crystal  space group  case  functional  remark  isotropic ⁴³Ca hyperfine coupling a [MHz]  axial ⁴³Ca hyperfine coupling b (A∥ = a + 2b) [MHz]
AlN  -  nearest-neighbor Ca$_{Al}$–C$_{N}$ pair, charge -1, spin 1/2, about C3v symmetry, nucleus: Ca with 3 N at 2.19 to 2.20 Å and 1 C at 2.25 Å, part of the defect, 2.25 Å from the atom with the most spin  DD-PBE0 on HSE06 geometries  the isotropic part lacks core polarization  -61.6  -8.20
α-Al2O3  R-3c  Ca on Al's site next to Hf on Al's site, charge -1, spin 1/2, about C3 symmetry, nucleus: Ca with 6 O at 2.09 to 2.29 Å, part of the defect, 2.83 Å from the atom with the most spin  r2SCAN on HSE06 geometries  the isotropic part lacks core polarization  -4.29  -0.72
monoclinic HfO$_{2}$  -  nearest-neighbor N$_{O}$–Ca$_{Hf}$ pair, charge 0, spin 1/2, on the O site with 3 Hf at a mean 2.08 Å, about C1 symmetry, nucleus: Ca with 6 O at 2.18 to 2.38 Å and 1 N at 2.43 Å, part of the defect, 2.43 Å from the atom with the most spin  hybrid DFT (HSE06)  the isotropic part lacks core polarization  -0.59  -1.70
GaN  -  nearest-neighbor V$_{N}$–Ca$_{Ga}$ pair, charge +1, spin 1/2, about Cs symmetry, nucleus: Ca with 3 N at 2.21 to 2.25 Å, part of the defect, 3.21 Å from the atom with the most spin  r2SCAN on HSE06 geometries  the isotropic part lacks core polarization  -37.4  -5.28